Formula; System; Method; Remark; Activation barrier (from the adsorbed state) [eV]; Transition-state energy (relative to the separated reactants) [eV]; Reverse barrier (from the adsorbed products) [eV]; Overall barrier (largest rise from any state to a later one, desorption included) [eV]
trimethylsilylated amorphous SiO2 (2.1 OSi(CH3)3 nm⁻², 2.1 OH nm⁻²); etch step (*O)3Si(OSi(CH3)3) + H2O(g) → (*O)3Si(OH) + Si(CH3)3(OH)(g) (H2O replacing OSi(CH3)3), reacting Si initially has O nearest neighbors at 1.59, 1.61, 1.65 and 1.65 Å and loses its bond to the one at 1.59 Å, 1.45 nm² cell; HSE06-D3(BJ)//r²SCAN+rVV10 with a ωB97M-V cluster correction; "r2SCAN+rVV10 missed its lab check on barriers; one patch of a glass that a learned potential made; one site of one small amorphous model"; 1.28; 0.98; 1.18; 1.28